DFT results

MgGeWO6 (P42nm) / r2SCAN+U / average volume per atom: 10.3 Å³/atom